Calculated properties

- Ge-doped cubic BN (F-43m) with 3.12% of the B sites substituted (2.7×10²¹ cm⁻³), periodic array of neutral dopants, at the undoped r2SCAN lattice, no spin-orbit coupling: TASK on r2SCAN geometries (remark: not checked against measurements) Fermi level above the conduction band edge 0.781 eV
- InAlP$_{2}$:Si (P-4m2, 12.5% of In sites, [Si] = 1.4×10²¹ cm⁻³), ordered alloy, periodic array of neutral dopants, at the undoped r2SCAN lattice, no spin-orbit coupling: r2SCAN (remark: not checked against measurements) Fermi level above the conduction band edge (undoped host with as many electrons in rigid bands) 0.377 eV, density of states at the Fermi level (undoped host with as many electrons in rigid bands) 7.2e+21 per eV per cm³
- substitutionally Se-doped InAlP$_{2}$ (P-4m2, 1.56% of P sites, 3.4×10²⁰ cm⁻³), ordered alloy, periodic array of neutral dopants, at the undoped r2SCAN lattice, no spin-orbit coupling: r2SCAN (remark: not checked against measurements; the sampled k-points may miss some valleys) Fermi level above the conduction band edge (undoped host with as many electrons in jellium) 0.182 eV
- Cl-doped wurtzite CdS (P6₃mc) with 6.25% of the S sites replaced by Cl (1.2×10²¹ cm⁻³), periodic array of neutral dopants, at the undoped r2SCAN+rVV10 lattice, no spin-orbit coupling: LAK on r2SCAN geometries (remark: not checked against measurements) Fermi level above the conduction band edge 1.235 eV
- tantalum-doped TiO$_{2}$ in the anatase (I41/amd) structure (Ta on 1.56% of Ti sites, 4.6×10²⁰ Ta atoms per cm³), periodic array of neutral dopants, at the undoped r2SCAN lattice, no spin-orbit coupling: LAK on r2SCAN geometries (remark: not checked against measurements) Fermi level above the conduction band edge (undoped host with as many electrons in rigid bands) 0.206 eV, density of states at the Fermi level (undoped host with as many electrons in rigid bands) 3.7e+21 per eV per cm³
- MgZnO$_{2}$ (Pmc2₁) containing 6.6×10²⁰ cm⁻³ Ga dopants on Mg sites (Ga occupancy of 3.12% of the Mg sites), ordered alloy, periodic array of neutral dopants, at the undoped r2SCAN lattice, no spin-orbit coupling: LAK on r2SCAN geometries (remark: not checked against measurements) Fermi level above the conduction band edge (undoped host with as many electrons in jellium) 0.741 eV
- SnO$_{2}$ (space group P42/mnm) with 2.08% of the Sn atoms replaced by P (5.7×10²⁰ cm⁻³), periodic array of neutral dopants, at the undoped r2SCAN lattice, no spin-orbit coupling: LAK on r2SCAN geometries (remark: not checked against measurements) Fermi level above the conduction band edge 0.869 eV
- Zn$_{2}$SnO$_{4}$ (P$_{4122}$) with 6.25% of the Zn sites occupied by W (1.5×10²¹ cm⁻³), periodic array of neutral dopants, site beside 6 O, at the undoped r2SCAN lattice, site symmetry 2, no spin-orbit coupling: LAK on r2SCAN geometries (remark: not checked against measurements) Fermi level above the conduction band edge (undoped host with as many electrons in jellium) 1.366 eV
- wurtzite-phase CdS (P6_3mc) with an In concentration of 5.5×10²⁰ cm⁻³ (2.78% of the Cd sites), periodic array of neutral dopants, at the undoped r2SCAN+rVV10 lattice, no spin-orbit coupling: LAK on r2SCAN geometries (remark: not checked against measurements) Fermi level above the conduction band edge 0.848 eV
- InSb (F-43m) with Te on 6.25% of the Sb sites (9.0×10²⁰ cm⁻³), periodic array of neutral dopants, at the undoped r2SCAN+rVV10 lattice, no spin-orbit coupling: HSE06 on r2SCAN geometries (remark: not checked against measurements) Fermi level above the conduction band edge (undoped host with as many electrons in rigid bands) 1.124 eV, density of states at the Fermi level (undoped host with as many electrons in rigid bands) 3.9e+21 per eV per cm³
- F-43m CdTe host with iodine incorporated at 6.25% of the tellurium lattice positions (9.0×10²⁰ cm⁻³), periodic array of neutral dopants, at the undoped r2SCAN+rVV10 lattice, no spin-orbit coupling: HSE06 on r2SCAN geometries (remark: not checked against measurements; the sampled k-points may miss some valleys) Fermi level above the conduction band edge 1.216 eV
- F-43m ZnSe host with bromine incorporated at 1.56% of the selenium lattice positions (3.4×10²⁰ cm⁻³), periodic array of neutral dopants, at the undoped r2SCAN lattice, no spin-orbit coupling: r2SCAN (remark: not checked against measurements) Fermi level above the conduction band edge (undoped host with as many electrons in rigid bands) 0.876 eV, density of states at the Fermi level (undoped host with as many electrons in rigid bands) 8.8e+20 per eV per cm³
- Zn2SnO4 (P4122) with Cl on 1.56% of the O sites (7.7×10²⁰ cm⁻³), periodic array of neutral dopants, site beside 3 Zn and 1 Sn, at the undoped r2SCAN lattice, no spin-orbit coupling: r2SCAN (remark: not checked against measurements) Fermi level above the conduction band edge (undoped host with as many electrons in rigid bands) 0.966 eV, density of states at the Fermi level (undoped host with as many electrons in rigid bands) 1.5e+21 per eV per cm³
- tantalum-doped TiO$_{2}$ in the anatase (I41/amd) structure (Ta on 3.12% of Ti sites, 9.1×10²⁰ Ta atoms per cm³), periodic array of neutral dopants, at the undoped r2SCAN lattice, no spin-orbit coupling: TASK on r2SCAN geometries (remark: not checked against measurements) Fermi level above the conduction band edge 0.304 eV
- P-4m2 Si$_{3}$Ge with 3.8×10²⁰ As atoms/cm³ occupying 1.04% of the Si positions, ordered alloy, periodic array of neutral dopants, site beside 2 Si and 2 Ge, at the undoped r2SCAN lattice, site symmetry mm2, no spin-orbit coupling: LAK on r2SCAN geometries (remark: not checked against measurements; another form is close in energy, and other methods may prefer it) Fermi level above the conduction band edge (undoped host with as many electrons in rigid bands) 0.268 eV, density of states at the Fermi level (undoped host with as many electrons in rigid bands) 3.2e+21 per eV per cm³
- ZnO (P63mc) with Hf on 6.25% of the Zn sites (2.6×10²¹ cm⁻³), periodic array of neutral dopants, at the undoped r2SCAN lattice, site symmetry 3m, no spin-orbit coupling: r2SCAN (remark: not checked against measurements; another form is close in energy, and other methods may prefer it; the Fermi level is uncertain) Fermi level above the conduction band edge 2.224 eV